First-principles data

VSi2 (P6222), Br trapped at a vacancy of Si by RPBE on rescaled r²SCAN geometries (remark: not checked against measurements; the lowest interstitial has a host atom off its site, which may take a high barrier to reach; in the undisturbed crystal it would dissolve less, bind to vacancies much more strongly and perhaps move faster) -> log10 of the vacancies per host atom needed to trap half of the Br (100 °C) -84.5, log10 of the vacancies per host atom needed to trap half of the Br (400 °C) -46.8, log10 of the vacancies per host atom needed to trap half of the Br (800 °C) -29.2
O/H:Ge(100)-(2×1) (one H on every dimer atom, 3.1 O nm⁻²), reaction 1/2 O2(g) → O(surface), lateral cell area of 1.28 nm² by r²SCAN+rVV10 (remark: this method missed its lab check on metals; a rebuilt layer, which a real surface needn't reach) -> mean reaction energy (from zero up to this coverage) -2.67 eV, mean reaction energy (from 1.6 per nm² up to this coverage) -2.71 eV
RhO(CH2CHCHCH2) adsorbed on Rh(100) by optB88-vdW//rev-vdW-DF2 (remark: the same calculation in rev-vdW-DF2 missed its lab check) -> formation energy (against Rh(s), CH4(g), H2O(g) and H2(g)) 3.21 eV
gaseous Hf(OMe)4(NMe3), name: tetramethoxo(trimethylamine)hafnium by binary-encounter-Bethe (BEB) theory on G0W0 levels//ωB97X-D3(BJ) (remark: not checked against measurements) -> electron-impact ionization rate coefficient (Maxwellian electrons, kT = 2 eV) 8.6e-16 m³/s, electron-impact ionization rate coefficient (Maxwellian electrons, kT = 3 eV) 7e-15 m³/s, electron-impact ionization rate coefficient (Maxwellian electrons, kT = 5 eV) 4.6e-14 m³/s, electron-impact ionization rate coefficient (Maxwellian electrons, kT = 10 eV) 2.4e-13 m³/s